Calculated properties

Q: What does BLYP give for TiVC2 (P63/mmc)?
A: The DOS within ~0.2 eV of E_F is 0.722 states/eV per atom.

Q: What does DFT (PBEsol) give for Ti4Ga3 (P6/mmm)?
A: The DOS within ~0.2 eV of E_F is 0.428 states/eV per atom, the shear modulus (VRH average) is 102.9 GPa, the Hill-averaged Young's modulus is 244.5 GPa, the elastic constant C11 is 274.2 GPa, the elastic constant C12 is 54.18 GPa and the elastic constant C13 is 66.24 GPa.

Task: estimate the r2SCAN+D3(BJ) result for ordered Hf0.25Zr0.75C (Cmmm).
Answer: DOS within ~0.2 eV of E_F 0.127 states/eV per atom

Q: What does r2SCAN+SOC give for Nb5Mo3 (P4/mmm) (1.5 GPa)?
A: The DOS within ~0.2 eV of E_F is 0.751 states/eV per atom.

Task: estimate the WC result for TaPd6Sn (P4/mmm).
Answer: DOS within ~0.2 eV of E_F 0.474 states/eV per atom

Task: estimate the DFT (LDA) result for CdY2ScC (P4/mmm).
Answer: DOS within ~0.2 eV of E_F 0.861 states/eV per atom

Q: What does DFT (LDA) give for ordered TiS0.5Se0.5Te (P3m1) ((0001) biaxial strain, ε = -2.4%)?
A: The DOS within ~0.2 eV of E_F is 0.486 states/eV per atom, the strain energy E_s is 10.15 meV atom⁻¹ and the mean in-plane stress σ_∥ (positive = tensile) is -3.151 GPa.

Task: estimate the optB86b-vdW result for AgZn2Ga (R3m) (sheared by +2.25% between the [1-100] and [11-20] axes).
Answer: DOS within ~0.2 eV of E_F 0.280 states/eV per atom and average v_F 9.900 10⁵ m/s

Task: estimate the DFT (r2SCAN) result for Ba2AlSi (Amm2).
Answer: DOS within ~0.2 eV of E_F 0.716 states/eV per atom, average v_F 2.373 10⁵ m/s, ħω_p (directional average) 1.995 eV and direction-averaged resistivity scaling figure of merit (ρ_0λ) 32.62 10⁻¹⁶ Ω m²

Task: estimate the DFT (PBEsol) result for Ti3Mo2Co (P4/mmm).
Answer: DOS within ~0.2 eV of E_F 1.082 states/eV per atom, electron spin polarization in an energy window around E_F -1.07 %, shear modulus (VRH average) 38.77 GPa, Hill-averaged Young's modulus 108.7 GPa, elastic constant C11 242.5 GPa and elastic constant C12 185.9 GPa

Task: estimate the HISS result for CoNiCuSn2 (P3m1).
Answer: DOS within ~0.2 eV of E_F 0.345 states/eV per atom

Task: estimate the optB88-vdW result for Fe5In (P-3m1).
Answer: DOS within ~0.2 eV of E_F 0.706 states/eV per atom, electron spin polarization in an energy window around E_F -21.21 % and maximum local spin moment 2.433 μB

Q: What does DFT (PBEsol) give for AgPtCuAl (Pmmm)?
A: The DOS within ~0.2 eV of E_F is 0.371 states/eV per atom, the average v_F is 6.971 10⁵ m/s, the shear modulus (VRH average) is 50.02 GPa, the Hill-averaged Young's modulus is 136.7 GPa, the Hill-averaged Poisson ratio is 0.367 and the polycrystalline longitudinal sound velocity is 4.540 km/s.

Task: estimate the DFT (r2SCAN) result for Zr4Sc2C3 (C2/m).
Answer: DOS within ~0.2 eV of E_F 0.598 states/eV per atom

Q: What does hybrid DFT (HSE06) give for Sc2IrCu (Fm-3m)?
A: The DOS within ~0.2 eV of E_F is 0.433 states/eV per atom and the average v_F is 5.908 10⁵ m/s.

Task: estimate the DFT (PBEsol) result for Ti2InN (R-3m).
Answer: DOS within ~0.2 eV of E_F 0.681 states/eV per atom, average v_F 2.452 10⁵ m/s, ħω_p (directional average) 3.319 eV, free-carrier plasma energy in the c direction 3.466 eV and (ρλ)_c 14.79 10⁻¹⁶ Ω m²

Task: estimate the r2SCAN+SOC result for ordered Zr2.5Ti0.5Si2 (P4/m).
Answer: DOS within ~0.2 eV of E_F 0.792 states/eV per atom

Q: What does hybrid DFT (HSE06) give for Ge3Pb3C2 (R3m)?
A: The DOS within ~0.2 eV of E_F is 0.190 states/eV per atom.

Q: What does hybrid DFT (HSE06) give for Pt3Rh (Pm-3m) (6 GPa)?
A: The DOS within ~0.2 eV of E_F is 1.274 states/eV per atom and the average v_F is 3.998 10⁵ m/s.

Task: estimate the DFT (PBEsol) result for LaNiGe2Sn (I4mm).
Answer: DOS within ~0.2 eV of E_F 0.276 states/eV per atom, shear modulus (VRH average) 37.06 GPa, Hill-averaged Young's modulus 98.14 GPa, elastic constant C11 136.3 GPa, elastic constant C12 87.64 GPa and elastic constant C13 60.72 GPa

Q: What does DFT (r2SCAN) give for Fe2CoGe (P4/mmm) ((100) biaxial strain, ε = -0.5%)?
A: The DOS within ~0.2 eV of E_F is 0.639 states/eV per atom, the average v_F is 4.243 10⁵ m/s, the electron spin polarization in an energy window around E_F is -46.39 %, the maximum local spin moment is 2.898 μB, the strain energy E_s is 0.378 meV atom⁻¹ and the mean in-plane stress σ_∥ (positive = tensile) is -0.917 GPa.

Q: What does hybrid DFT (HSE06) give for Ti2AgCuGa2 (P-6m2) (12 GPa)?
A: The DOS within ~0.2 eV of E_F is 0.553 states/eV per atom.

Task: estimate the HSEsol result for Zr3Sn (P63/mmc).
Answer: DOS within ~0.2 eV of E_F 0.690 states/eV per atom

Task: estimate the hybrid DFT (HSE06) result for SnPb2CGe2 (I-4m2) (sheared by +1.8% between the [001] and [110] axes).
Answer: DOS within ~0.2 eV of E_F 0.175 states/eV per atom, strain energy E_s 0.983 meV atom⁻¹ and shear stress σ_s 0.687 GPa